{"formula": "CaZnSi", "sg": "P63/mmc", "xc": "MS-PBEl", "E_form [eV/atom]": -0.39}
{"formula": "Cd2Mg5O7", "sg": "R3m", "xc": "MACE-MPA-0 (machine-learned potential)", "GH [GPa]": 32.11, "aggregate Young's modulus Y (VRH) [GPa]": 86.71, "c11 [GPa]": 150.0, "c12 [GPa]": 64.59, "c13 [GPa]": 60.00, "c33 [GPa]": 205.7}
{"formula": "NbWTiC3", "sg": "P3m1", "case": "at the lattice parameters of NbWSiC3", "xc": "DFT-HSE06", "softest optical mode frequency at q = 0 (negative if unstable) [cm^-1]": 66.23}
{"formula": "CsScS2", "sg": "R-3m", "xc": "TASK", "calculated bandgap [eV]": 2.78}
{"formula": "AgPtAs", "sg": "F-43m", "xc": "DFT-r2SCAN", "mass density [g/cm^3]": 10.89, "avg. NN distance rNN [Å]": 2.655, "a-axis length [Å]": 6.132, "mean distance d_avg of the 4 nearest atoms from the Ag site [Å]": 2.655}
{"formula": "HfZrS3Te", "sg": "Cm", "case": "+1.5% biaxial strain in the (100) plane", "xc": "HSE06+D3(BJ)", "mean atomic volume [Å³ per atom]": 24.1}
{"formula": "Na3MnH6", "sg": "R-3", "case": "(11-20) in-plane biaxial strain of -1.2%", "xc": "HSEsol", "softest optical mode frequency at q = 0 (negative if unstable) [cm^-1]": 107.5}
{"formula": "InAlPAs", "sg": "Pmm2", "xc": "DFT-HSE06", "mean atomic volume [Å³ per atom]": 24.2}
{"formula": "ZrTaMoSi6", "sg": "P2", "xc": "DFT-HSE06", "remark": "doubtful: it includes the strain energy of another functional's geometry", "E_form [eV/atom]": -0.52}
{"formula": "Ga2Al3N5", "sg": "Imm2", "xc": "DFT-r2SCAN", "softest optical mode frequency at q = 0 (negative if unstable) [cm^-1]": 143.8, "mean κ_lat (T = 300 K) [W/m·K]": 103.2, "average κL at 300 K (isotopically pure) [W/m·K]": 108.6}
{"formula": "Zr2SnC MAX phase", "sg": "P63/mmc", "xc": "AM05", "remark": "doubtful: it includes the strain energy of another functional's geometry", "E_form [eV/atom]": -0.88}
{"formula": "ZnCdGeSiAs4", "sg": "I-4", "xc": "optB88-vdW", "calculated bandgap [eV]": 0.00}